formula	symmetry	functional	result
Li2O5Os	I4mm, #107	r2SCAN with spin-orbit coupling	VBM spin splitting (r2SCAN) 0.000 meV; αR (VBM, r2SCAN) 0.00 eV Å; CB-edge spin splitting Δc from r2SCAN 15 meV; r²SCAN conduction-band-edge Rashba constant 0.17 eV Å; r²SCAN single-axis weight of the spin polarisation at the bottom of the conduction band 52 %
beta-NOTa	P2_1/c, #14	r2SCAN with spin-orbit coupling	VBM spin splitting (r2SCAN) 0.000 meV; αR (VBM, r2SCAN) 0.00 eV Å; CB-edge spin splitting Δc from r2SCAN 0.000 meV; r²SCAN conduction-band-edge Rashba constant 0.00 eV Å; valence-band-edge valley splitting calculated with r²SCAN 0.000 meV